Simulation summary

r2SCAN meta-GGA gives a neutral vacant P site (next to 4 Ga) in Ga3AlP3Sb (R3m, #160) (32-site supercell) (remark: doubtful: the moment doesn't fit the electron count, so bands are partly filled on this k-mesh) a net spin moment of the cell of 0.556 μB and a largest spin moment on one atom of 0.087 μB.

BLYP predicts that Nb substituting for V in CaVO2 (C2/m) (1 in 8) (remark: doubtful: the moment doesn't fit the electron count, so bands are partly filled on this k-mesh) has a net spin moment of the cell of 1.476 μB and a largest spin moment on one atom of 2.389 μB.

r²SCAN+D4 gives a neutral Cd vacancy (site 4 of 6) in Cd6STe5 (P3m1) (36-atom cell) (remark: doubtful) a net spin moment of the cell of 0.284 μB and a largest spin moment on one atom of 0.051 μB.

r²SCAN-L gives a Mn dopant on a Hf site in OII-HfO2 (1 out of 8) a net spin moment of the cell of 3 μB and a largest spin moment on one atom of 2.784 μB.

DFT (PBEsol) gives N substituting for O (site 1 of 4) in MgZn3O4 (Pmc21) (6.25% N) a net spin moment of the cell of 1.001 μB and a largest spin moment on one atom of 0.406 μB.

HSEsol predicts that a Co dopant on a Cr site (site 1 of 2) in HfNb2Cr2N5 (R3m, #160) (1 out of 8) (remark: doubtful: the cells may differ in a second way, such as a distortion that only some of them made, so their differences needn't come from the stated change) has a net spin moment of the cell of 19.77 μB.

LDA+SOC gives a Bi dopant on a Sb site in MnSb2O6 (P-31m, #162) (x_Bi = 25%) a net spin moment of the cell of 9.976 μB, a largest spin moment on one atom of 4.449 μB and a largest orbital moment on one atom, in size of 0.001 μB.

r²SCAN+rVV10 gives a Mn dopant on a Mg site in MgZr6Al (P4/mmm, #123) (1 out of 4) (remark: doubtful) a net spin moment of the cell of 3.88 μB.

r2SCAN meta-GGA gives a Mo dopant on a Ti site in ilmenite NiTiO3 (R-3, #148) (x_Mo = 25%) (remark: not the ground state; doubtful) a net spin moment of the cell of 6 μB and a largest spin moment on one atom of 1.638 μB.

DFT (PBEsol) gives Ru substituting for Nb in fergusonite LaNbO4 (C2/c) (1 in 4) a net spin moment of the cell of 1 μB and a largest spin moment on one atom of 0.504 μB.

DFT (PBEsol) gives a vanadium dopant on a Mo site in a sheet of MgTeMoO6 (1 out of 4) a net spin moment of the cell of 1 μB and a largest spin moment on one atom of 0.217 μB.

DFT-LDA gives a Zn dopant on a Ga site (site 1 of 6) in Ga2TeS (Cm, #8) (1 out of 18) (remark: doubtful) a net spin moment of the cell of 0.496 μB and a largest spin moment on one atom of 0.138 μB.